Formula & Space group & Method & Remark & Energy of mixing from AlSiO3 and AlSiS3 in the P-31m structure [meV/atom] \\
\hline
Al2Si2SO5 & Cm & AM05 & doubtful: it includes the strain energy of another functional's geometry & 64.80 \\
Al$_{2}$Si$_{2}$S$_{3}$O$_{3}$ & P1, No. 1 & DFT (PBEsol) & doubtful: the cell and its end members may not have kept one structure & 98.65 \\